First-principles data

La2Au4AgGa3 in C222, No. 21 | HISS | density of states within about 0.4 eV of the Fermi level: 0.446 states/eV per atom
Ca3AuSn3Ge2 in P31m, No. 157, sodium atom occupying a calcium lattice site, 1 of 9 replaced | DFT (PBEsol) | density of states within about 0.4 eV of the Fermi level: 0.391 states/eV per atom
La3IrNi2Sn3 in P31m, No. 157, neutral tin monovacancy, periodic cell with 27 atoms | optB88-vdW | density of states within about 0.4 eV of the Fermi level: 0.597 states/eV per atom
Rb2PdAgF6 in I4/mmm, No. 139 | DFT (PBEsol) | density of states within about 0.4 eV of the Fermi level: 0.295 states/eV per atom
MnRh4NiGa2 in P4/mmm, Zn substituting for Ni, 1 in 4 | r2SCAN+rVV10 | density of states within about 0.4 eV of the Fermi level: 0.467 states/eV per atom | spin polarisation near the Fermi level: 12.35 % | net spin moment of the cell: 24.54 μB | largest spin moment on one atom: 3.897 μB
Sc3GeN2 in P63/mmc, neutral Sc vacancy (6-fold site), 36-atom cell | DFT (PBEsol) | density of states within about 0.4 eV of the Fermi level: 0.187 states/eV per atom
La8SnBi3Te4 in R-3m, No. 166, neutral tellurium monovacancy (site 2 of 2), periodic cell with 32 atoms | hybrid DFT (HSE06) | density of states within about 0.4 eV of the Fermi level: 0.375 states/eV per atom
PtB in R-3m, No. 166, gallium atom occupying a boron lattice site, 1 of 14 replaced | DFT (r2SCAN) | density of states within about 0.4 eV of the Fermi level: 0.275 states/eV per atom
HfTiNi2Ge4 in P4mm | SCAN+rVV10 | density of states within about 0.4 eV of the Fermi level: 0.643 states/eV per atom
MoN in P3m1, Sn substituting for Mo, 1 in 18 | hybrid DFT (HSE06) | density of states within about 0.4 eV of the Fermi level: 0.420 states/eV per atom
TaPt in P4/nmm, No. 129, neutral tantalum monovacancy, periodic cell with 32 atoms | DFT (r2SCAN) | density of states within about 0.4 eV of the Fermi level: 0.516 states/eV per atom
TaMo3Se8 in Pm, No. 6, iron atom occupying a molybdenum lattice site (site 3 of 3), 1 of 6 replaced | rVV10 | density of states within about 0.4 eV of the Fermi level: 0.211 states/eV per atom